First-principles data

[r2SCAN+U] orthorhombic calcium ferrite (CaFe₂O₄) (Cmcm): highest spin moment in any atom-centred sphere = 3.88 μ_B, energy of the lowest competing magnetic order relative to the lowest altermagnetic order = -59 meV per magnetic atom; vs experimental value: CaFe2O4 (Pnma): ordered moment = 4 μB (for Fe, 4.2 K)
[r2SCAN+rVV10] SrCaPdAl (R3m): hyperbolic bandwidth = 0.00 eV, avg. Im ε_inter for λ from 800 to 2500 nm = 19
[r2SCAN+rVV10 shifted to the HSE06 gap] triclinic Zn₂InF₈ (P-1): static refractive index n(0) = 2.65, high-frequency dielectric constant = 7.02, index of refraction n for 589 nm light = 1.73, Δn(λ → ∞) = 1.953, birefringence at 589 nm = 0.756, threshold energy for direct absorption of 1 per micrometer = 0.73 eV
[r2SCAN+rVV10] monoclinic C₁₀H₁₇NO₃ (P2₁): conduction-band density-of-states effective mass = 1.1 m0, N_c at 300 K = 2.8e+19 cm⁻³, ΔE to next CB = 0.43 eV, m_h* = 9.2 m0, hole DOS effective mass = 11 m0, effective density of states at the valence band edge at 300 K = 8.7e+20 cm⁻³